DFT results

| formula | space group | system | functional | remark | result |
|---|---|---|---|---|---|
| pseudomorphic Au on Al(100) | - | 2 monolayers | r2SCAN+rVV10 | - | electronic work function (EWF) 5.21 eV; min. distance, first deposited layer to substrate aluminum atoms 2.71 Å; unsigned Hirshfeld spin moment per atom in the outermost layer 0.00 Bohr magnetons; top-layer ε_d relative to E_F -3.61 eV |
| atomic carbon adsorbed as a layer on Co/Si-terminated CoSi2(110) | - | slab area 1.21 × 10⁻¹⁴ cm² per cell | rev-vdW-DF2 | the surface itself rearranges; at best metastable in rev-vdW-DF2 | Φ at 9.1 adsorbates per nm² 5.13 eV; average Bader charge per adsorbate at a coverage of 9.1 nm⁻² -2.05 e |
| Al-terminated γ-TiAl(110) bearing a CH3CH(CH2)CH3 adlayer | - | slab area 1.37 × 10⁻¹⁴ cm² per cell | rev-vdW-DF2 | the surface itself rearranges | Φ at 3.7 adsorbates per nm² 4.20 eV; average Bader charge per adsorbate at a coverage of 3.7 nm⁻² -0.77 e; Φ at 4.4 adsorbates per nm² 3.84 eV; average Bader charge per adsorbate at a coverage of 4.4 nm⁻² -0.80 e; Φ at 5.1 adsorbates per nm² 3.88 eV; average Bader charge per adsorbate at a coverage of 5.1 nm⁻² -0.79 e |
| Ru | P63/mmc | free-standing 1.15 nm diameter [10-10] nanowire, 36 atoms per repeat | RPBE on rescaled r2SCAN geometries | this method missed its lab check on elements' work functions | workfunction ϕ 4.28 eV |
| I-covered Cu(110) at a coverage of 2.8 I atoms/nm², starting from the clean surface | - | periodic surface cell, 0.72 nm² in area | r2SCAN+rVV10 | this method missed its lab check on level shifts | electronic work function 4.47 eV; work function change upon surface modification -0.07 eV |
| one Fe atom on free-standing graphene with a trivacancy | - | where it lands, in a periodic sheet of 69 atoms | r2SCAN+rVV10 | - | E_vac − E_F on the atom's side 4.47 eV |
| adlayer of atomic Si on Ru/Si-terminated CsCl-type RuSi(110) | - | slab area 0.97 × 10⁻¹⁴ cm² per cell | rev-vdW-DF2 | - | Φ at 1.0 adsorbates per nm² 5.01 eV; average Bader charge per adsorbate at a coverage of 1.0 nm⁻² 0.52 e; Φ at 10.3 adsorbates per nm² 4.78 eV; average Bader charge per adsorbate at a coverage of 10.3 nm⁻² 0.14 e; Φ at 12.3 adsorbates per nm² 4.50 eV; average Bader charge per adsorbate at a coverage of 12.3 nm⁻² 0.10 e |
| Mo3Al | Pm-3n, #223 | free-standing wire, 0.42 nm across and running along [111],, 8 atoms/cell, cell formula Al2Mo6 | PBEsol on rescaled r2SCAN geometries | this method missed its lab check on elements' work functions; partly reconstructed from the ideal cut | workfunction ϕ 3.88 eV |
| Cl-covered Mo(100) at a coverage of 5.1 Cl atoms/nm², starting from the clean surface | - | periodic surface cell, 0.79 nm² in area | r2SCAN+rVV10 | a rebuilt layer, which a real surface needn't reach; r2SCAN+rVV10's magnetism here may be an artefact; this method missed its lab check on level shifts | electronic work function 5.00 eV; work function change upon surface modification 0.85 eV |
| pristine TiC(100) | - | inhibitor layer of butanethiol (bound by BuSH → C4H9S* + H*), 1.21 nm² supercell, coverage of 0.8 molecules/nm² | r2SCAN+rVV10 | - | vacuum level relative to the Fermi level, E_vac − E_F 3.60 eV |
| copper dialuminide (CuAl2) | I4/mcm, #140 | free-standing wire, 1.35 nm across and running along [001],, 48 atoms/cell, cell formula Al32Cu16 | RPBE on rescaled r2SCAN geometries | this method missed its lab check on elements' work functions; partly reconstructed from the ideal cut | workfunction ϕ 4.11 eV |
| Fe on Zn(0001) in pseudomorphic registry | - | film thickness of 3 monolayers | r2SCAN+rVV10 | - | electronic work function (EWF) 5.09 eV; min. distance, first deposited layer to substrate zinc atoms 2.62 Å; atoms-in-molecules (AIM) charge per atom of the first layer 0.04 e; unsigned Hirshfeld spin moment per atom in the outermost layer 2.91 Bohr magnetons; top-layer ε_d relative to E_F -1.06 eV |
| an adlayer of NH on Al/Ru-terminated RuAl(110) | - | 1.01 nm² cell | rev-vdW-DF2 | - | Φ at 7.9 adsorbates per nm² 3.48 eV; average Bader charge per adsorbate at a coverage of 7.9 nm⁻² -1.11 e; Φ at 9.9 adsorbates per nm² 3.32 eV; average Bader charge per adsorbate at a coverage of 9.9 nm⁻² -1.10 e; Φ at 11.8 adsorbates per nm² 2.98 eV; average Bader charge per adsorbate at a coverage of 11.8 nm⁻² -1.06 e |
| pseudomorphic Os on Rh(111) | - | 1 monolayer | r2SCAN+rVV10 | the slab's magnetism may be an artefact | electronic work function (EWF) 5.64 eV; min. distance, first deposited layer to substrate rhodium atoms 2.62 Å; atoms-in-molecules (AIM) charge per atom of the first layer 0.00 e; unsigned Hirshfeld spin moment per atom in the outermost layer 0.00 Bohr magnetons; top-layer ε_d relative to E_F -1.75 eV |
| an adlayer of SiH on Si-terminated C49-TiSi2(021) (axes a < c < b) | - | 1.36 nm² cell | rev-vdW-DF2 | - | Φ at 0.7 adsorbates per nm² 4.81 eV; average Bader charge per adsorbate at a coverage of 0.7 nm⁻² -0.18 e; Φ at 2.2 adsorbates per nm² 4.63 eV; average Bader charge per adsorbate at a coverage of 2.2 nm⁻² -0.19 e; Φ at 3.7 adsorbates per nm² 4.48 eV; average Bader charge per adsorbate at a coverage of 3.7 nm⁻² -0.19 e |
| pseudomorphic W on Nb(110) | - | 3 monolayers | r2SCAN+rVV10 | - | electronic work function (EWF) 4.76 eV; min. distance, first deposited layer to substrate niobium atoms 2.77 Å; atoms-in-molecules (AIM) charge per atom of the first layer -0.26 e; unsigned Hirshfeld spin moment per atom in the outermost layer 0.00 Bohr magnetons; top-layer ε_d relative to E_F 0.14 eV |